{"formula": "GaSbTe", "sg": "R-3m", "xc": "r2SCAN+rVV10", "G [GPa]": 14, "Young's modulus (Y) [GPa]": 35}